RPBE on rescaled r2SCAN geometries run on cubic W in Im-3m, self-supporting film (orientation (110), thickness 0.45 nm), 2-atomic-layer film with current flowing along [001] at 300 K (remark: not checked against measurements) finished: Sharvin conductance per width GSh/W at a Fermi-level offset of -0.2 eV = 8.37 G₀/nm, Sharvin conductance per width GSh/W at a Fermi-level offset of -0.1 eV = 8.79 G₀/nm, Sharvin conductance per width GSh/W at a Fermi-level offset of +0.1 eV = 8.89 G₀/nm, Sharvin conductance per width GSh/W at a Fermi-level offset of +0.2 eV = 8.90 G₀/nm
HSE06 on r2SCAN geometries run on amorphous InGaZnO4, Ga atom (bonded to 5 O; 3.33 Å from the defect) at an O vacancy holding two H (charge +2; as one H on metal and a hydroxyl; the missing O was bonded to 1 In, 1 Ga and 1 Zn; nearest metals Zn at 1.9 Å, Ga at 2.0 Å, In at 2.5 Å, Ga at 2.7 Å and Ga at 3.1 Å) (remark: such values missed their lab check; a learned potential made the glass) finished: ⁷¹Ga C_Q = -12.2 MHz
scalar-relativistic r2SCAN run on isolated neutral Fe–Sb atom pair, μ < 0 if Sb is δ−, lowest-energy electronic solution found finished: dipole moment with the atoms 0.7 Å apart = -1.10 D, dipole moment with the atoms 0.8 Å apart = 0.33 D, dipole moment with the atoms 0.9 Å apart = -1.94 D, dipole moment with the atoms 1 Å apart = -0.36 D, dipole moment with the atoms 1.1 Å apart = -0.73 D, dipole moment with the atoms 1.2 Å apart = -0.64 D
HSE06 on r2SCAN geometries run on cubic GaP in F-43m, shear displacement of 1/2[1-10] across the (111) slip plane, glide set (remark: not checked against measurements) finished: unstable stacking energy, atoms relaxed only perpendicular to the fault plane = 4288 mJ/m²
harmonic transition-state theory on rev-vdW-DF2 run on the reaction CH2CC* + O* → CHCC* + OH* on Ir(211) (remark: this method missed its lab check on barriers) finished: log10 of the forward rate coefficient in s⁻¹ per surface site at 200 °C, for unit coverages of the reactants = -7.2, log10 of the forward rate coefficient in s⁻¹ per surface site at 300 °C, for unit coverages of the reactants = -3.6, log10 of the forward rate coefficient in s⁻¹ per surface site at 400 °C, for unit coverages of the reactants = -1.1, log10 of the reverse rate constant in s⁻¹ at 300 °C, per site at unit coverages = 0.9
PBE0-D3(BJ)//ωB97X-D3(BJ) run on gaseous In(CH2tBu)Cl2, name: dichloro(neopentyl)indium (remark: not checked against measurements; the ion is at best metastable) finished: adiabatic ionization potential = 9.00 eV
ωB97M-V//r2SCAN+rVV10 run on bare hexagonal La2O3(0001), reaction Hf(NMe2)4 → Hf(NMe2)3* + NMe2* (dissociative adsorption), 1.20 nm² cell (remark: r2SCAN+rVV10 missed its lab check on barriers; the saddle may be that of another motion) finished: activation energy with respect to the adsorbed reactant = 1.14 eV, ΔE‡ measured from the infinitely separated reactants = -1.66 eV, reverse activation energy = 0.02 eV, effective energy barrier (largest climb from any state to any later state on the path) = 1.14 eV
LC-ωPBE-D3(BJ)/SMD//B3LYP-D4 run on the aqueous cleavage of the Si-Cl bond of Si(OH)3-Cl by OH⁻, 3 further explicit waters, etchant at 1 mol/L, direct path with no adduct (remark: this method missed its lab check) finished: Gibbs free energy barrier at 25 °C (largest rise from the reactants or any preceding minimum) = 39.3 kJ/mol, log10(k_Eyring/s⁻¹) per bond at 25 °C with 1 mol/L etchant = 5.9
HSE06 on r2SCAN geometries run on In-Ga-O in the amorphous phase (In:Ga at. ratio 1:2), O atom (of a hydroxyl; neighbours Ga at 1.89 Å (which has 4 O), Ga at 2.00 Å (5 O); H at 0.973 Å; 0.97 Å from the defect) at an O vacancy holding two H (charge +2; as one H on metal and a hydroxyl; the missing O was bonded to 4 Ga; nearest metals Ga at 1.8 Å, Ga at 2.0 Å, Ga at 2.2 Å, Ga at 2.2 Å and Ga at 3.3 Å) (remark: such values missed their lab check; a learned potential made the glass) finished: oxygen-17 quadrupolar coupling C_Q = 7.71 MHz, asymmetry parameter η of the electric field gradient tensor = 0.57
r2SCAN ΔSCF on r2SCAN+rVV10 geometries run on Mo(110), with half a layer of O in threefold hollows (2×1), C atom (bonded to 2 O and C) of intact adsorbed acetic acid, coverage 0.89 per nm² (remark: not checked against measurements) finished: vacuum-referenced C 1s binding-energy shift (work function of the adsorbate-free surface added) vs. gas-phase AcOH (C bonded to 2 O and C) = -2.50 eV, C 1s core-level shift in the initial-state approximation (referenced to C bonded to 2 O and C in gas-phase AcOH, with the pre-adsorption work function added) = 2.25 eV, final-state part of ΔBE(C 1s) vs. C bonded to 2 O and C in AcOH(g) (work function Φ of the adsorbate-free surface added) = -4.75 eV
LAK on r2SCAN geometries run on amorphous Ga-Zn oxide (Ga:Zn = 1:2), O atom (bonded to 4 Zn; 2.88 Å from the defect) at an O vacancy holding one H (charge -1; as H on metal; the missing O was bonded to 4 Zn; nearest metals Zn at 1.6 Å, Zn at 1.8 Å, Zn at 1.9 Å, Zn at 2.1 Å and Zn at 2.9 Å) (remark: such values missed their lab check; a learned potential made the glass; it may ionize in a larger cell; metals trap two of the electrons, and in HSE06 such forms are almost never as stable as charge +1) finished: oxygen-17 quadrupolar coupling C_Q = 2.05 MHz
r2SCAN+rVV10 run on a shorted capacitor of polar (Pca21) Hf0.5Zr0.5O2 (001) between Mo(110) electrodes, 8 cation planes thick, ordered alloy, bcc Mo strained to fit the film, abrupt single-domain model, polarization counted from cubic fluorite, with 1 O added for each outermost cation at its top interface, polarized toward the top interface, planes counted from the interface that the polarization points away from (remark: not checked against measurements) finished: layer-projected DOS at the Fermi energy, cation layer 1 = 0.085 per eV per cation, layer-projected DOS at the Fermi energy, cation layer 2 = 0.0047 per eV per cation, layer-projected DOS at the Fermi energy, cation layer 3 = 0.00026 per eV per cation, layer-projected DOS at the Fermi energy, cation layer 4 = 2.2e-05 per eV per cation, layer-projected DOS at the Fermi energy, cation layer 5 = 1.9e-05 per eV per cation, layer-projected DOS at the Fermi energy, cation layer 6 = 0.00025 per eV per cation
ωB97X-D3(BJ) run on gaseous CCl2Br2⁺, doublet, rearranged, cation of: dibromodichloromethane (remark: the ion is at best metastable) finished: shortest C–Cl interatomic distance = 1.704 angstrom, shortest C–Br interatomic distance = 1.966 angstrom
DFT-PBEsol run on Al substituting for Ni at the Σ3 (111)[1-10] symmetric tilt grain boundary in CsCl-type NiAl, one antisite atom per 0.57 nm² (remark: not checked against measurements) finished: segregation energy at the most stable site, relative to a substitutional site in bulk NiAl (negative = favorable segregation) = -0.71 eV
DFT-PBEsol run on nickel cluster (n = 5) on a graphene support, unreacted adsorbed state (remark: the same calculation in r2SCAN+rVV10 missed its lab check) finished: energy of the heaped or upright form less the flat-lying form = -0.93 eV
ωB97M-V//ωB97X-D3(BJ) run on gaseous Ga(NH2), name: amidogallium finished: energy change on structural relaxation of the cation after vertical ionization = -0.60 eV